Y8Si (P21/c, #14)
functional: DFT (r2SCAN)
remark: the magnetic order is undecided
magnetic moment: 0.51 μB/atom

BeWN2 (R3m, #160)
functional: the RPA on the bulk modulus (on r2SCAN's orbitals)
bulk modulus in the random-phase approximation: 308 GPa